| Compound | Space group | Case | Functional | Remark | Result |
|---|---|---|---|---|---|
| SiCl₃ | #148 | +2.25% shear strain between [1-100] and [11-20] | rev-vdW-DF2 | doubtful | hole effective mass mh* harmonically averaged over directions 2.379 m_e |
| In₃Al₃P₄As₂ | #156 | +2% biaxial strain in the (0001) plane | PBEsol | - | hole effective mass mh* harmonically averaged over directions 0.218 m_e; energy difference ΔE with respect to the unstrained lattice 8.273 meV atom⁻¹; half-trace of the in-plane stress tensor (compression negative) 2.845 GPa |
| Al₂Se₅ | #12 | - | r2SCAN+rVV10 | - | hole effective mass mh* harmonically averaged over directions 0.807 m_e |
| In₂Sc₃AlN₆ | #6 | - | LMBJ | - | hole effective mass mh* harmonically averaged over directions 0.506 m_e |
| rock-salt CaO | - | -2.4% biaxial strain in the (110) plane | PBEsol | - | hole effective mass mh* harmonically averaged over directions 0.823 m_e; energy difference ΔE with respect to the unstrained lattice 13.24 meV atom⁻¹; half-trace of the in-plane stress tensor (compression negative) -6.418 GPa |
| Pb₃SeO₆ | #148 | - | PBEsol | - | hole effective mass mh* harmonically averaged over directions 0.968 m_e; isotropic shear modulus μ (Hill approximation) 26.55 GPa; VRH-averaged elastic modulus E 72.60 GPa; C11 128.7 GPa; C12 86.31 GPa |
| C₁₈H₁₂N₄ | #2 | at 0.5 GPa | HSE06+D3 | doubtful | hole effective mass mh* harmonically averaged over directions 0.794 m_e |
| AuIF6 | Fm-3m | - | PBEsol | - | hole effective mass mh* harmonically averaged over directions 0.486 m_e; isotropic shear modulus μ (Hill approximation) 0.54 GPa; VRH-averaged elastic modulus E 1.61 GPa; relative energy E_rel (reference: Immm structure) 0.010 meV atom⁻¹; Poisson's ratio νH in the Hill approximation 0.493 |
| Mg₂Be₃Se₄Te | #44 | - | r²SCAN | - | hole effective mass mh* harmonically averaged over directions 0.541 m_e |
| ordered Al₂Sn₀.₅Ge₀.₅Te | #82 | +2.4% uniaxial strain along [110] | LMBJ | - | hole effective mass mh* harmonically averaged over directions 0.269 m_e |
| ZnCN2 | R-3m | - | rev-vdW-DF2 | doubtful | hole effective mass mh* harmonically averaged over directions 0.883 m_e |
| Al₅NPAs₃ | #44 | on the lattice of Ga5NPAs3 | TASK | - | hole effective mass mh* harmonically averaged over directions 0.358 m_e |